compound	space group	case	measured	functional	remark	result
Ag2Bi2ZrO4Se2	I4/mmm	-	-	r²SCAN+rVV10	-	hole mass (harmonic mean over directions) 0.560 m_e
CuGa2PS2	I-4m2	+1.5% axial strain in the [001] direction	-	TM	-	hole mass (harmonic mean over directions) 0.371 m_e; energy relative to the unstrained cell 0.725 meV/atom; uniaxial stress, positive in tension 0.956 GPa
ScTaN2O	P4mm	under 10 GPa	-	HLE17	doubtful	hole mass (harmonic mean over directions) 1.489 m_e
wurtzite gallium(III) phosphide	P6_3mc	under 2 GPa	GaP (F-43m) at ambient pressure: hole mass 0.67 m_e (300 K)	GGA-PBEsol	-	hole mass (harmonic mean over directions) 0.270 m_e
AgLuS2	R-3m	-	-	r²SCAN	doubtful	hole mass (harmonic mean over directions) 0.371 m_e
orthorhombic tridymite (SiO2)	C2221	-	-	r²SCAN	doubtful	hole mass (harmonic mean over directions) 2.369 m_e
MgSc2GeO6	R3	-	-	MS0	doubtful	hole mass (harmonic mean over directions) 2.479 m_e
Hg2Mg3S4Se	R3m	with the lattice vectors of Pb2Mg3S4Se	-	EV93	-	hole mass (harmonic mean over directions) 0.450 m_e
Na2LiWO3Cl3	R3	-	-	r²SCAN	doubtful	hole mass (harmonic mean over directions) 1.202 m_e
Li2Ba2SbBi	P-6m2	sheared by +4.5% between the [0001] and [11-20] axes	-	GGA-PBEsol	-	hole mass (harmonic mean over directions) 0.153 m_e; energy relative to the unstrained cell 5.345 meV/atom; shear stress 1.208 GPa
MgZnPbTiO6	R3	with the lattice vectors of MgZnPbMnO6	-	HLE17	doubtful	hole mass (harmonic mean over directions) 1.731 m_e
HfTi3O8	Cm	-	-	r²SCAN	-	hole mass (harmonic mean over directions) 2.671 m_e
BiAlBr6	R-3	-	-	r²SCAN	doubtful	hole mass (harmonic mean over directions) 1.130 m_e
CaZnSe2	I-42d	-	-	r²SCAN	-	hole mass (harmonic mean over directions) 0.611 m_e
C6H28N6S6Ge2	P-1	-	-	mBEEF	doubtful	hole mass (harmonic mean over directions) 7.901 m_e
Cu4Al4Se7S	Imm2	-	-	r²SCAN	-	hole mass (harmonic mean over directions) 0.486 m_e
GaBN2	P-4m2	+2% uniaxial strain along [110], other dimensions held	-	SCAN+rVV10	doubtful: the result may have an error that comes from the set-up or the analysis	hole mass (harmonic mean over directions) 0.539 m_e
Li2RaGeSe4	I-42m	-2.4% uniaxial strain along [100]	-	r²SCAN	-	hole mass (harmonic mean over directions) 0.897 m_e; energy relative to the unstrained cell 1.974 meV/atom; uniaxial stress, positive in tension -1.050 GPa
CsGeTaS5	P-1	-	-	GGA-PBEsol	-	hole mass (harmonic mean over directions) 0.808 m_e
Sr2ZrSnO6	C2/m	-	-	r²SCAN	doubtful	hole mass (harmonic mean over directions) 2.080 m_e
Sn2HfSSe5	P3m1	-	-	optB86b-vdW	-	hole mass (harmonic mean over directions) 0.500 m_e
Cu2C2N2SeS	Pm	-	-	GGA-PBEsol	-	hole mass (harmonic mean over directions) 0.545 m_e
rubidium lead trichloride	R-3c	with the lattice vectors of RbPbBr3	-	r²SCAN	-	hole mass (harmonic mean over directions) 0.371 m_e
Mg2Hg3Te5	I-4m2	+1.6% (001) biaxial strain	-	GGA-PBEsol	doubtful: the gap is so narrow that the bands may be inverted	hole mass (harmonic mean over directions) 0.122 m_e
FePb2C6N6	P-3	-	-	LDA	doubtful	hole mass (harmonic mean over directions) 1.401 m_e
lutetium(III) sulfide	Pnma	-2% axial strain in the [001] direction	-	GGA-PBEsol	-	hole mass (harmonic mean over directions) 0.550 m_e; energy relative to the unstrained cell 2.327 meV/atom; uniaxial stress, positive in tension -1.812 GPa
Ba2ZnS3	Pnma	+1.6% (001) biaxial strain, out-of-plane dimension fixed	-	GGA-PBEsol	-	hole mass (harmonic mean over directions) 0.691 m_e; energy relative to the unstrained cell 4.334 meV/atom; mean in-plane stress, positive in tension 1.628 GPa
LaYSn2Sb2O12	P31m	+0.75% biaxial strain in the (0001) plane	-	GGA-PBEsol	-	hole mass (harmonic mean over directions) 3.040 m_e; energy relative to the unstrained cell 1.188 meV/atom; mean in-plane stress, positive in tension 2.013 GPa
Hf4SnS9Se	P3m1	-	-	TASK	-	hole mass (harmonic mean over directions) 0.364 m_e
Sr3In3Ge2TaO14	P321	-	-	r²SCAN-L	doubtful	hole mass (harmonic mean over directions) 4.557 m_e
magnesium indium sulfide	P6_3mc	-	-	rev-vdW-DF2	-	hole mass (harmonic mean over directions) 1.547 m_e
germanium(IV) sulfide	I-42d	+2% (100) biaxial strain	-	GLLB-SC	doubtful	hole mass (harmonic mean over directions) 0.783 m_e